First-principles data

compound, case, method, remark, result
OH-covered a-SiO2 with 4.1 OH sites per nm², "reaction (O)2AlCl* + H2O → (O)2Al(OH)* + HCl (co-reactant's ligand exchange; following O-H* + AlCl3 → O-AlCl2* + HCl and then O-H* + O-AlCl2* → (O)2AlCl* + HCl; the grafted Al is bonded to two O and one OH of the surface), 1.45 nm² cell", RPBE//r²SCAN+rVV10, not checked against measurements; includes a rearrangement of the surface; one patch of a glass that a learned potential made, E_ads before reaction (negative = bound) -0.52 eV
baddeleyite-type HfO2, "vacancy–sulfur defect pair (VO–SO), on the O site with 3 Hf neighbours at a mean 2.08 Å and the O site with 3 Hf neighbours at a mean 2.08 Å, net spin 0 μB at charge 0 and 1 μB at charge -1, in a metastable form at charge 0", HSE06, one charge is never the lowest (negative U); such energies were too low in their lab check, "E_opt (vertical), electron photoionization to the conduction band from charge -1 1.24 eV"